An O atom (bonded to 2 In and 1 Zn; 3.00 Å from the defect) at an O vacancy holding two H (charge +2; as one H on metal and a hydroxyl; the missing O was bonded to 1 In, 1 Ga and 2 Zn; nearest metals Ga at 1.9 Å, Zn at 2.1 Å, Zn at 2.5 Å, In at 2.6 Å and Ga at 3.5 Å) in amorphous InGaZnO4 (cooled at 3 K/ps) was studied in DFT (r2SCAN) (remark: not checked against measurements; a learned potential made the glass; includes a lasting rearrangement of the glass; without the cell's charged background, about 0.2 eV higher per unit of positive charge; with the core hole its sign may differ), where its O 1s XPS binding energy shift (initial-state approximation) referenced to the mean of all O sites in the defect-free film equals -0.33 eV and its initial-state oxygen 1s core-electron binding energy minus that of the same atom without the defect equals 0.11 eV.